crystal & symmetry & system & theory & result \\
\hline
indium(III) antimonide & F$\bar{4}$3m, no. 216 & brittle cleavage parallel to the (111) crystallographic plane, cleaved between atomic layers 2.84 Å apart, one surface In-terminated and the other Sb-terminated & r2SCAN & unrelaxed E$_{sep}$ (opening δ = 0.15 Å) 0.041 J m⁻²; unrelaxed E$_{sep}$ (opening δ = 0.3 Å) 0.140 J m⁻²; unrelaxed E$_{sep}$ (opening δ = 0.45 Å) 0.270 J m⁻²; unrelaxed E$_{sep}$ (opening δ = 0.6 Å) 0.413 J m⁻²; unrelaxed E$_{sep}$ (opening δ = 0.64 Å) 0.452 J m⁻²; unrelaxed E$_{sep}$ (opening δ = 0.8 Å) 0.606 J m⁻² \\
strontium fluoride & Fm$\bar{3}$m, no. 225 & brittle cleavage parallel to the (110) crystallographic plane, CaF2 prototype, layer spacing at the cut 2.05 Å, each side ending in a mixed Sr/F plane & r2SCAN & unrelaxed E$_{sep}$ (opening δ = 1.05 Å) 0.848 J m⁻²; unrelaxed E$_{sep}$ (opening δ = 1.4 Å) 1.065 J m⁻²; unrelaxed E$_{sep}$ (opening δ = 1.9 Å) 1.255 J m⁻²; unrelaxed E$_{sep}$ (opening δ = 2.6 Å) 1.384 J m⁻²; unrelaxed E$_{sep}$ (opening δ = 3.6 Å) 1.448 J m⁻²; unrelaxed W$_{sep}$ at large separation 1.473 J m⁻² \\